Simulation summary

Calculations on PdAu3Sn6 (#14) with BEEF-vdW yield a density of states within about 0.4 eV of the Fermi energy of 0.386 states/eV per atom.
With HSE06, we obtain for the (10-10) surface plane of Y3Ni2CuAl3 (#189) (t_film = 18.1 Å) an electron work function of 2.91 eV.
With optB88-vdW, we obtain for the (100) surface plane of orthorhombic silver indium selenide (t_film = 3.7 Å) an ionisation energy of 5.91 eV.
Calculations on Sr substituting for K in KInH (R-3m) (1 in 8) with PET-MAD-S 1.6 (machine-learned potential) yield a substitutional energy of -0.29 eV.